First-principles data

ZnInSn (space group P-1) by r2SCAN meta-GGA -> interband contribution to ε2 at 3 eV 7.8, interband contribution to ε2 at 5 eV 1.6
CsCl-type HoCd by r2SCAN meta-GGA -> interband contribution to ε2 at 0.5 eV 5.4, interband contribution to ε2 at 0.75 eV 6.0, interband contribution to ε2 at 1 eV 17, interband contribution to ε2 at 1.25 eV 22, interband contribution to ε2 at 1.5 eV 21, interband contribution to ε2 at 2 eV 16
Mg5Ga3 (space group I4/mcm) by r2SCAN meta-GGA -> interband contribution to ε2 at 3 eV 9.9, interband contribution to ε2 at 5 eV 2.2
LaAu7Zn5 (space group Imm2, orthorhombic) by r2SCAN meta-GGA -> interband contribution to ε2 at 0.5 eV 121, interband contribution to ε2 at 0.75 eV 88, interband contribution to ε2 at 1 eV 52, interband contribution to ε2 at 1.25 eV 40, interband contribution to ε2 at 1.5 eV 30, interband contribution to ε2 at 2 eV 18